DFT results

Within DFT-PBEsol, Si at the Σ5 (310)[001] symmetric tilt grain boundary in fcc Cu (1.24 solute atoms per nm²) (remark: the same calculation in r2SCAN missed its lab check) is found to have an E_seg at the most stable site (reference: most stable site in bulk Cu, negative = bound) of -0.34 eV.